Computed values

According to rVV10, C2Cl4N3P (Cmcm) (under 1 GPa) has a calculated band gap of 3.38 eV.

At the sX-LDA level, Sc2SeTe2 (R-3m) (+2.4% biaxial strain in the (0001) plane) shows a calculated band gap of 0.76 eV.

At the rev-vdW-DF2 level, GeSiC2 (R3m) (under 3 GPa) shows a calculated band gap of 0.00 eV.

At the SCAN+rVV10 level, Be2Mg3Se2Te3 (R3m) ((0001) in-plane biaxial strain of +1%) shows a calculated band gap of 1.92 eV.

According to HSEsol, PdAuSn4 (P4/mmm) has a calculated band gap of 0.00 eV.

According to HSE06, Pb7Bi2 (P-31m) ((0001) in-plane biaxial strain of -1.6%) has a calculated band gap of 0.00 eV.

At the DD-RSH-CAM level, C2H4Se2 (Pna2_1) shows a calculated band gap of 3.59 eV.

According to HSE06, Hf3Zr3PdSb2 (P-62m) (under biaxial strain of +4.5% in the (0001) plane, other dimensions fixed) has a calculated band gap of 0.00 eV.